| crystal | case | functional | d(H–Sb) at the defect (64-atom host supercell, 1 k-point) [Å] | total spin magnetic moment [μB] |
|---|---|---|---|---|
| gallium antimonide | nearest-neighbor V(Ga)–H(i) pair, q = -2, C3v | r²SCAN | 1.712 | 0 |